DFT results

P21 HfZrO4(001) [ferroelectric hafnia (100)] on Pnna GeAsSe(001) was studied in r2SCAN+rVV10 with HSE06 band edges, where its valence offset (film less substrate) equals -1.77 eV and its conduction offset (film less substrate) equals 1.67 eV. Within r2SCAN+rVV10 with HSE06 band edges, cubic LiBr(100) on tetragonal CuAlSe2(110), lattice match 2 is found to have a valence offset (film less substrate) of -2.26 eV and a conduction offset (film less substrate) of 1.56 eV. Within DFT-PBEsol, Hg2Sc6N (space group Fm-3m) is found to have an energy of formation of -0.8 eV per atom. Within a dielectric-dependent hybrid + spin-orbit coupling, β-Al0.75In0.25GaO3/β-Al1.25In0.5Ga0.25O3 on β-Al1.25In0.5Ga0.25O3(010) is found to have an electron barrier from the first layer into the second of -0.101 eV, a theoretical first layer's gap of 5.50 eV and a theoretical second layer's gap of 5.59 eV. Within r2SCAN+rVV10, Fm-3m CaF2(111) on P6322 BaAl2O4(0001) is found to have a work of separation of 1.27 J/m², a shortest distance across of 1.77 Å and an interface dipole of -0.0472 eV. Pmmn RuB2(001) on C2/m Ga2O3(100) was studied in r2SCAN+rVV10, where its shortest distance across equals 2.13 Å and its interface dipole equals -0.641 eV. rhombohedral InF3(01-12) on hexagonal perovskite Ba5Ta4O15(0001) was studied in r2SCAN+rVV10 with HSE06 band edges, where its valence offset (film less substrate) equals -5.04 eV and its conduction offset (film less substrate) equals -2.95 eV. an anti-ThCr2Si2-type Gd2BiO2(001)/cubic ZnS(100) junction was studied in r2SCAN+rVV10 (remark: this method failed a lab check: work of separation), where its work of separation equals 2.62 J/m².